DFT results

hexagonal La-Pd-Ga compound LaPdGa (space group No. 187)
functional: MACE-MPA-0 (machine-learned potential)
elastic modulus C<sub>44</sub>: 25.36 GPa
polycrystalline Poisson's ratio ν (Hill average): 0.398
isotropic aggregate V<sub>P</sub>: 3.374 km s⁻¹
transverse sound velocity v<sub>t</sub> of the polycrystalline aggregate: 1.391 km s⁻¹
Debye temperature Θ<sub>D</sub> from the average sound velocity: 164.3 K

Ti2Zn (space group P63/mmc)
functional: MACE-MPA-0 (machine-learned potential)
elastic modulus C<sub>44</sub>: 52.94 GPa
polycrystalline Poisson's ratio ν (Hill average): 0.278
isotropic aggregate V<sub>P</sub>: 5.842 km s⁻¹
transverse sound velocity v<sub>t</sub> of the polycrystalline aggregate: 3.242 km s⁻¹
Debye temperature Θ<sub>D</sub> from the average sound velocity: 425.0 K

cubic TlTaF<sub>6</sub> (thallium tantalum fluoride) (space group No. 225)
functional: GGA-PBEsol
elastic modulus C<sub>44</sub>: 0.73 GPa
polycrystalline Poisson's ratio ν (Hill average): 0.381

tetragonal V-Ni-Zn compound VNi<sub>2</sub>Zn (space group No. 123)
functional: MACE-MPA-0 (machine-learned potential)
elastic modulus C<sub>44</sub>: 105.4 GPa
polycrystalline Poisson's ratio ν (Hill average): 0.313
isotropic aggregate V<sub>P</sub>: 5.677 km s⁻¹
transverse sound velocity v<sub>t</sub> of the polycrystalline aggregate: 2.959 km s⁻¹
Debye temperature Θ<sub>D</sub> from the average sound velocity: 429.4 K

SrZnPd2Ga (space group I-4m2)
functional: PET-OMAD-S (machine-learned potential)
elastic modulus C<sub>44</sub>: 29.62 GPa
polycrystalline Poisson's ratio ν (Hill average): 0.380
isotropic aggregate V<sub>P</sub>: 3.858 km s⁻¹
transverse sound velocity v<sub>t</sub> of the polycrystalline aggregate: 1.700 km s⁻¹
Debye temperature Θ<sub>D</sub> from the average sound velocity: 212.0 K

rhombohedral NaLi<sub>2</sub>As (sodium lithium arsenide) (space group No. 160)
functional: PET-OMat-S (machine-learned potential)
elastic modulus C<sub>44</sub>: 7.23 GPa
polycrystalline Poisson's ratio ν (Hill average): 0.203
isotropic aggregate V<sub>P</sub>: 4.453 km s⁻¹
transverse sound velocity v<sub>t</sub> of the polycrystalline aggregate: 2.717 km s⁻¹
Debye temperature Θ<sub>D</sub> from the average sound velocity: 322.4 K

trigonal Hg2 Mg2 Se1 Te3 (space group No. 156)
functional: MACE-MPA-0 (machine-learned potential)
elastic modulus C<sub>44</sub>: 10.91 GPa
polycrystalline Poisson's ratio ν (Hill average): 0.333
isotropic aggregate V<sub>P</sub>: 3.044 km s⁻¹
transverse sound velocity v<sub>t</sub> of the polycrystalline aggregate: 1.523 km s⁻¹
Debye temperature Θ<sub>D</sub> from the average sound velocity: 156.4 K

hexagonal Ba1 C1 F1 O3 Rb1 (space group No. 187)
functional: SevenNet-0+D3(BJ) (machine-learned potential)
remark: doubtful: the cell is unstable against strain in DFT
elastic modulus C<sub>44</sub>: 9.07 GPa
polycrystalline Poisson's ratio ν (Hill average): 0.374
isotropic aggregate V<sub>P</sub>: 3.679 km s⁻¹
transverse sound velocity v<sub>t</sub> of the polycrystalline aggregate: 1.649 km s⁻¹
Debye temperature Θ<sub>D</sub> from the average sound velocity: 206.3 K

cubic La<sub>2</sub>ZnSi (lanthanum zinc silicide) (space group No. 225)
functional: GGA-PBEsol
elastic modulus C<sub>44</sub>: 39.36 GPa
orientationally averaged unscreened plasma frequency: 3.763 eV
direction-averaged ρλ: 18.21 10⁻¹⁶ Ω m²
polycrystalline Poisson's ratio ν (Hill average): 0.303
isotropic aggregate V<sub>P</sub>: 3.992 km s⁻¹
transverse sound velocity v<sub>t</sub> of the polycrystalline aggregate: 2.122 km s⁻¹

tetragonal CaPd<sub>5</sub>Si (calcium palladium silicide) (space group No. 123)
functional: SevenNet-l3i5 (machine-learned potential)
elastic modulus C<sub>44</sub>: 38.25 GPa
polycrystalline Poisson's ratio ν (Hill average): 0.347
isotropic aggregate V<sub>P</sub>: 4.572 km s⁻¹
transverse sound velocity v<sub>t</sub> of the polycrystalline aggregate: 2.214 km s⁻¹
Debye temperature Θ<sub>D</sub> from the average sound velocity: 288.8 K

tetragonal Mg<sub>4</sub>NbS<sub>5</sub> (magnesium niobium sulfide) (space group No. 87)
functional: MACE-MPA-0 (machine-learned potential)
elastic modulus C<sub>44</sub>: 32.16 GPa
highest Γ-point phonon frequency of the simulation cell: 295.9 1/cm
polycrystalline Poisson's ratio ν (Hill average): 0.302
isotropic aggregate V<sub>P</sub>: 6.364 km s⁻¹
transverse sound velocity v<sub>t</sub> of the polycrystalline aggregate: 3.390 km s⁻¹
Debye temperature Θ<sub>D</sub> from the average sound velocity: 433.9 K

tetragonal K6 S2 Se1 (space group No. 139)
functional: PET-OMat-S (machine-learned potential)
elastic modulus C<sub>44</sub>: 7.30 GPa
polycrystalline Poisson's ratio ν (Hill average): 0.286
isotropic aggregate V<sub>P</sub>: 3.771 km s⁻¹
transverse sound velocity v<sub>t</sub> of the polycrystalline aggregate: 2.063 km s⁻¹
Debye temperature Θ<sub>D</sub> from the average sound velocity: 207.3 K

cubic Ti-Ni-Pb compound TiNi<sub>2</sub>Pb (space group No. 225)
functional: GGA-PBEsol
elastic modulus C<sub>44</sub>: 48.85 GPa
polycrystalline Poisson's ratio ν (Hill average): 0.430

Mg4IrPdIn2 (space group P-6m2)
functional: MACE-MPA-0 (machine-learned potential)
elastic modulus C<sub>44</sub>: 24.07 GPa
polycrystalline Poisson's ratio ν (Hill average): 0.340
isotropic aggregate V<sub>P</sub>: 4.041 km s⁻¹
transverse sound velocity v<sub>t</sub> of the polycrystalline aggregate: 1.988 km s⁻¹
Debye temperature Θ<sub>D</sub> from the average sound velocity: 244.5 K

tetragonal CaAlSi (calcium aluminum silicide) (space group No. 109)
functional: SevenNet-l3i5 (machine-learned potential)
elastic modulus C<sub>44</sub>: 25.41 GPa
polycrystalline Poisson's ratio ν (Hill average): 0.297
isotropic aggregate V<sub>P</sub>: 6.259 km s⁻¹
transverse sound velocity v<sub>t</sub> of the polycrystalline aggregate: 3.360 km s⁻¹
Debye temperature Θ<sub>D</sub> from the average sound velocity: 397.5 K

trigonal Li<sub>2</sub>BaSrSb<sub>2</sub> (lithium barium strontium antimonide) (space group No. 164)
functional: PET-OMAD-S+D3(BJ) (machine-learned potential)
elastic modulus C<sub>44</sub>: 34.54 GPa
polycrystalline Poisson's ratio ν (Hill average): 0.178
isotropic aggregate V<sub>P</sub>: 3.783 km s⁻¹
transverse sound velocity v<sub>t</sub> of the polycrystalline aggregate: 2.368 km s⁻¹
Debye temperature Θ<sub>D</sub> from the average sound velocity: 259.0 K

TiNbNi2Zn2 (space group P-3m1)
functional: PET-OMat-S (machine-learned potential)
elastic modulus C<sub>44</sub>: 42.30 GPa
polycrystalline Poisson's ratio ν (Hill average): 0.321
isotropic aggregate V<sub>P</sub>: 5.424 km s⁻¹
transverse sound velocity v<sub>t</sub> of the polycrystalline aggregate: 2.787 km s⁻¹
Debye temperature Θ<sub>D</sub> from the average sound velocity: 387.5 K

rhombohedral Cd5 S1 Se5 Zn1 (space group No. 146)
functional: PET-MAD-S 1.6 (machine-learned potential)
elastic modulus C<sub>44</sub>: 12.86 GPa
polycrystalline Poisson's ratio ν (Hill average): 0.359
isotropic aggregate V<sub>P</sub>: 3.685 km s⁻¹
transverse sound velocity v<sub>t</sub> of the polycrystalline aggregate: 1.726 km s⁻¹
Debye temperature Θ<sub>D</sub> from the average sound velocity: 192.6 K

Ga7As6Sb (space group R3m)
functional: GGA-PBEsol
elastic modulus C<sub>44</sub>: 35.62 GPa
polycrystalline Poisson's ratio ν (Hill average): 0.251
Vickers hardness (empirical model): 5.909 GPa
isotropic aggregate V<sub>P</sub>: 4.688 km s⁻¹
transverse sound velocity v<sub>t</sub> of the polycrystalline aggregate: 2.705 km s⁻¹
Debye temperature Θ<sub>D</sub> from the average sound velocity: 312.2 K

rhombohedral H1 K1 Se1 (space group No. 160)
functional: MACE-MPA-0 (machine-learned potential)
elastic modulus C<sub>44</sub>: 9.08 GPa
polycrystalline Poisson's ratio ν (Hill average): 0.335
isotropic aggregate V<sub>P</sub>: 3.189 km s⁻¹
transverse sound velocity v<sub>t</sub> of the polycrystalline aggregate: 1.587 km s⁻¹
Debye temperature Θ<sub>D</sub> from the average sound velocity: 179.5 K

YInS2 (space group R-3m)
functional: MACE-MPA-0 (machine-learned potential)
elastic modulus C<sub>44</sub>: 15.65 GPa
polycrystalline Poisson's ratio ν (Hill average): 0.243
isotropic aggregate V<sub>P</sub>: 3.900 km s⁻¹
transverse sound velocity v<sub>t</sub> of the polycrystalline aggregate: 2.273 km s⁻¹
Debye temperature Θ<sub>D</sub> from the average sound velocity: 252.2 K

NaLiZnSe₂ (sodium lithium zinc selenide) (space group P3m1)
functional: MACE-MPA-0 (machine-learned potential)
elastic modulus C<sub>44</sub>: 12.72 GPa
polycrystalline Poisson's ratio ν (Hill average): 0.269
isotropic aggregate V<sub>P</sub>: 3.778 km s⁻¹
transverse sound velocity v<sub>t</sub> of the polycrystalline aggregate: 2.124 km s⁻¹
Debye temperature Θ<sub>D</sub> from the average sound velocity: 252.1 K

rhombohedral S1 Se1 Te2 Zn4 (space group No. 160)
functional: PET-OMat-S (machine-learned potential)
elastic modulus C<sub>44</sub>: 21.38 GPa
polycrystalline Poisson's ratio ν (Hill average): 0.290
isotropic aggregate V<sub>P</sub>: 4.026 km s⁻¹
transverse sound velocity v<sub>t</sub> of the polycrystalline aggregate: 2.189 km s⁻¹
Debye temperature Θ<sub>D</sub> from the average sound velocity: 246.5 K

hexagonal C2 Si1 Ti1 (space group No. 186)
functional: PET-OMat-S (machine-learned potential)
elastic modulus C<sub>44</sub>: 57.61 GPa
polycrystalline Poisson's ratio ν (Hill average): 0.307
isotropic aggregate V<sub>P</sub>: 9.053 km s⁻¹
transverse sound velocity v<sub>t</sub> of the polycrystalline aggregate: 4.781 km s⁻¹
Debye temperature Θ<sub>D</sub> from the average sound velocity: 697.0 K